r²SCAN+rVV10 predicts that a Si atom (in C6H15O3Si; bonded to 3 O, and to O of the surface) of reacted Si(OEt)4 (split into C6H15O3Si (on Hf and O) and C2H5O (on Hf)) on bare monoclinic HfO2(001) (coverage 0.95 per nm²) (remark: the surface is metastable, as it has a lower form; other products may be lower) has a shortest bond length Si-O of 1.61 Å, a longest bond length Si-O of 1.70 Å, a bond length Si-O (to the surface) of 1.59 Å and a height above the adsorbate-free surface's top heavy atom of 1.3 Å.